DFT results

According to r²SCAN, the (212) surface plane of Pt2CuGa [P4/mmm] has a surface energy σ of 1.65 J/m².
According to r2SCAN+rVV10, the (001) surface plane of CsRh2B2 [I4/mmm] has a surface energy σ of 0.43 J/m².
At the r²SCAN level, the (11-23) surface plane of Pt3Te2 [R32] shows a surface energy σ of 0.71 J/m².
At the r²SCAN level, the (11-2-1) surface plane of WMo7N12 [P1] shows a surface energy σ of 2.69 J/m².
According to GGA-PBE, the (111) surface plane of L12 NbRh3 has a surface energy σ of 2.31 J/m².
According to r2SCAN+rVV10, the (110) surface plane of MgH2F4 [Pnnm] has a surface energy σ of 0.16 J/m².
At the r2SCAN+rVV10 level, the (001) surface plane of LiBiOCl2 [P4/nmm] shows a surface energy σ of 0.15 J/m².
At the GGA-PBE level, the (0001) surface plane of LiW2P3 [P63/mmc] (same orientation, cut at a different position) shows a surface energy σ of 1.06 J/m².
According to r²SCAN, the (11-20) surface plane of hcp Y has a surface energy σ of 1.08 J/m².
According to r2SCAN+rVV10, the (211) surface plane of RhAsO4 [I41md] (remark: may be polar) has a surface energy σ of 1.50 J/m².
According to r²SCAN, the (11-20) surface plane of Er3Pt4 [R-3] has a surface energy σ of 1.34 J/m².
According to r²SCAN, the (110) surface plane of NaHf4OsBi2 [I4/mcm] (same orientation, cut at a different position) has a surface energy σ of 0.70 J/m².